DFT results

EAM (force field) run on monoclinic Ni3Pd2 (C2/m) finished: lowest zone-center optical phonon frequency (negative if imaginary) = 104.6 cm^-1
rigid-ion Morse (force field) run on TiSi3O8 (C222) (remark: doubtful: it relaxed to a cell whose proportions differ from the given one's by over 8%) finished: ΔE_mix vs. I41/amd TiO2 and I41/amd SiO2 = 28.65 meV/atom